crystal & system & method & remark & energy referenced to the polar Pca21 structure [meV per formula unit] \\
\hline
Pr:HfO$_2$ in the antipolar Pbca phase, 6.25 cation% Pr, with compensating V_O on 1.56% of O sites & zero stress, one Hf$_{30}$Pr$_2$O$_{63}$ special quasirandom structure (SQS) & HSE06 on r2SCAN+rVV10 geometries & not checked against measurements & -8.7 \\
tetragonal P42/nmc HfO$_2$ co-doped with La on 6.25% of cation sites and H on 3.12% of anion sites & zero stress, one Hf$_{30}$La$_2$O$_{62}$H$_2$ special quasirandom structure (SQS) & GGA-PBEsol & the same calculation in r2SCAN+rVV10 missed its lab check; the tetragonal cell is distorted, and is tetragonal only on average & 55.3 \\
aluminum–gadolinium co-doped tetragonal Hf$_{0.5}$Zr$_{0.5}$O$_2$ (P42/nmc), on 6.25% and 6.25% of cation sites respectively, with 3.12% of O sites vacant as compensation & zero stress, one Hf$_{14}$Zr$_{14}$Al$_2$Gd$_2$O$_{62}$ special quasirandom structure (SQS) & LDA & the same calculation in r2SCAN+rVV10 missed its lab check; the tetragonal cell is distorted, and is tetragonal only on average & -60.3 \\
vacancy-compensated Sc-doped Hf$_{0.25}$Zr$_{0.75}$O$_2$ (monoclinic, P21/c) with 12.5% Sc on cation sites and 3.12% vacancies on O sites & zero stress, one Zr$_{21}$Hf$_7$Sc$_4$O$_{62}$ special quasirandom structure (SQS) & HSE06 on r2SCAN+rVV10 geometries & not checked against measurements & -59.4 \\
antipolar orthorhombic ZrO$_2$ (Pbca) with Al substituting 6.25% of cation sites and 1.56% compensating O-site vacancies, dopants ordered plane by plane into adjacent cation planes perpendicular to the polar phase's b axis & supercell of Zr$_{30}$Al$_2$O$_{63}$, σ$_{ij}$ = 0 for all components & r2SCAN+rVV10 & not checked against measurements & 2.1 \\
aluminum- and molybdenum-codoped HfO$_2$, space group Pbcn (No. 60), cation-site fractions 6.25% Al and 3.12% Mo & zero stress, one Hf$_{29}$Al$_2$MoO$_{64}$ special quasirandom structure (SQS) & r2SCAN+rVV10 & not checked against measurements & 28.4 \\
antipolar orthorhombic (Pbca) HfO2 with Al on 3.12% of the cation sites and P on 3.12% of the cation sites & stress-free, one quasi-random Hf30AlPO64 cell & LDA & not checked against measurements; a more distorted form of the stress-free polar phase is lower & -5.3 \\
(Sr, Ta) co-doped monoclinic HfO$_2$ (P21/c) with 6.25% Sr and 12.5% Ta on the cation sites & zero stress, one Hf$_{26}$Ta$_4$Sr$_2$O$_{64}$ special quasirandom structure (SQS) & r²SCAN & not checked against measurements & -69.3 \\